Calculated properties

YF3 surface with (010) orientation, ligand transfer F* + HCl → Cl* + HF, which hands Cl to a top Y atom (originally bonded to 8 F), surface unit cell of 1.66 nm²; r2SCAN+rVV10; zero-point correction to the activation barrier from the adsorbed state: 0.00 eV; zero-point contribution to the energy of the transition state above the separated reactants: 0.06 eV; ZPE correction to the adsorption energy before reaction: 0.06 eV; ZPVE correction to ΔE_rxn (separated products relative to separated reactants): 0.05 eV
4H-silicon carbide, C vacancy neighboring vanadium substituting for Si, hexagonal-site C plus hexagonal-site Si, spin moment 1 μB at q = 0, 0 μB at q = -1; HSE06 (remark: the spin is unsure); charge-state transition level (1−/0) referenced to the VBM: 1.69 eV; charge-state transition level (1−/0) under the CBM: 1.45 eV
N2H4 adsorbed on Mo(321) already carrying 2.7 CH2CHCH2 adsorbates per square nanometre, 1.11 nm² surface supercell; rev-vdW-DF2 (remark: the layer rearranges into a higher form than its reference, and a lower one may exist); net Bader charge of the adsorbate: 0.00 e; ΔΦ_ads: -0.76 eV; highest harmonic vibrational frequency of the adsorbate: 3378 cm⁻¹
Ga-Zn-O in the amorphous phase (Ga:Zn at. ratio 2:1), H atom (of a hydroxyl; nearest O at 0.979 and 1.99 Å; its O has Ga at 1.89 Å (which has 4 O), Ga at 2.14 Å (5 O)) at interstitial H (charge +1; as a hydroxyl; nearest metals Ga at 2.3 Å, Ga at 2.6 Å, Ga at 2.7 Å, Ga at 3.1 Å and Ga at 3.3 Å); LAK on r2SCAN geometries (remark: such values missed their lab check, which had only other elements; a learned potential made the glass; includes a lasting rearrangement of the glass); ²H NMR quadrupolar coupling parameter C_Q: 0.256 MHz; asymmetry parameter of the nuclear quadrupole interaction: 0.09